Simulation summary

Sn at the Σ5 symmetric tilt grain boundary on the (310) plane with [001] tilt axis in fcc Au (most favorable segregation site, 1 solute per 0.54 nm²) was studied in r2SCAN, where its r_min(Sn–Au) measured from the solute equals 2.85 Å, its Bader charge of the Sn solute equals 0.90 e and its Voronoi cell volume of the Sn solute equals 20.9 Å³.